{"formula": "[ScF(OH)(H₂O)₄]+ in aqueous media", "case": "octahedral, singlet", "xc": "ωB97M-V/SMD//B3LYP-D4 with no outer waters", "Wiberg bond order from Sc to F": 0.66, "Wiberg bond order from Sc to hydroxide": 0.83, "lowest Wiberg bond order from Sc to water": 0.27, "highest Wiberg bond order from Sc to water": 0.33}